When the band of the bend of OH bonded to two Hf (mixed with the antisymmetric Hf-O stretch of O bonded to three Hf; the 3rd highest in wavenumber of 4 such; 2 modes per cell) at the reacting site after the step O-H* + O-HfCl3* → (O)2HfCl2* + HCl (earlier: HfCl4 binds at O-H and loses Cl as HCl; one surface proton had also moved) on hydroxyl-covered monoclinic HfO2(001) with 7.6 bridged OH groups per nm² (A_cell = 1.1 nm²) is calculated with r2SCAN+rVV10 (remark: such values missed their lab check in r2SCAN+rVV10; the product may have lower forms), the lowest harmonic frequency in the band is 726 1/cm and the upper end of the band's harmonic frequency range is 741 1/cm.

When the band of the rock of NH2 bonded to Si (2 modes per cell) at the reacting site before the step N-HfCl(NH2)2* + NH3 → N-Hf(NH2)3* + HCl (earlier: HfCl4 binds at N-H and loses Cl as HCl, then NH3 replaces the grafted group's Cl with NH2, releasing HCl (twice)) on (0001)-oriented β-Si3N4 with 6.0 NH2 and 6.0 NH surface species per nm² (A_cell = 1.5 nm²) is calculated with r2SCAN+rVV10 (remark: such values missed their lab check in r2SCAN+rVV10), the lowest harmonic frequency in the band is 899 1/cm and the upper end of the band's harmonic frequency range is 923 1/cm.